Computed values

AlN, ($\mathrm{B_{Al}}$–$\mathrm{Ca_{Al}}$) defect complex, lowest-energy structure taken separately for each charge; DFT (r2SCAN) (remark: not checked against measurements); charge-state -1 relaxation volume, Fermi level pinned to the valence band edge 6.3 Å^3; relaxation volume ΔV$_{rel}$ of the -1 charge state, Fermi energy at the conduction band edge -0.4 Å^3; change in formation energy per unit tensile biaxial strain in the (001) plane for charge state -1 with the Fermi level at the valence band maximum -339 meV/%; dE_f/dε for uniaxial stress ∥ [100] (ε > 0 in tension, q = -1, E$_F$ = E$_{VBM}$, min. over orientations) -168 meV/%; upper limit over orientations of the formation energy vs. tensile strain slope, uniaxial stress along [100], charge -1, Fermi energy at the valence band edge -26 meV/%
m-HfO$_2$, ($\mathrm{Mg_{Hf}}$–$\mathrm{Si_{Hf}}$) defect complex, lowest-energy structure taken separately for each charge; DFT (r2SCAN) (remark: not checked against measurements); charge-state -2 relaxation volume, Fermi level pinned to the valence band edge 2.4 Å^3; relaxation volume ΔV$_{rel}$ of the -2 charge state, Fermi energy at the conduction band edge 0.7 Å^3; change in formation energy per unit tensile biaxial strain in the (001) plane for charge state -2 with the Fermi level at the valence band maximum 144 meV/%; ∂E$_{form}$/∂ε for [100] uniaxial loading with free lateral relaxation, tensile strain positive, charge -2, Fermi energy at the VBM -23 meV/%
corundum (Al$_2$O$_3$), ($\mathrm{N_{O}}$–$\mathrm{Y_{Al}}$) defect complex, lowest-energy structure taken separately for each charge; hybrid DFT (HSE06) (remark: not checked against measurements); charge-state +1 relaxation volume, Fermi level pinned to the valence band edge 15.6 Å^3; relaxation volume ΔV$_{rel}$ of the +1 charge state, Fermi energy at the conduction band edge 23.8 Å^3; change in formation energy per unit tensile biaxial strain in the (001) plane for charge state +1 with the Fermi level at the valence band maximum -320 meV/%; dE_f/dε for uniaxial stress ∥ [100] (ε > 0 in tension, q = +1, E$_F$ = E$_{VBM}$, min. over orientations) -182 meV/%; upper limit over orientations of the formation energy vs. tensile strain slope, uniaxial stress along [100], charge +1, Fermi energy at the valence band edge -76 meV/%
zinc-blende GaP [F-43m], interstitial Ar, in the lowest form on its migration path; DFT (r2SCAN) (remark: not checked against measurements); relaxation volume in charge state 0 27.9 Å^3
GaN, $\mathrm{Ir_{Ga}}$ defect, lowest-energy structure taken separately for each charge; DD-r2SCAN (remark: not checked against measurements); charge-state +2 relaxation volume, Fermi level pinned to the valence band edge 5.0 Å^3; relaxation volume ΔV$_{rel}$ of the +2 charge state, Fermi energy at the conduction band edge 17.0 Å^3; change in formation energy per unit tensile biaxial strain in the (001) plane for charge state +2 with the Fermi level at the valence band maximum -175 meV/%; ∂E$_{form}$/∂ε for [100] uniaxial loading with free lateral relaxation, tensile strain positive, charge +2, Fermi energy at the VBM -59 meV/%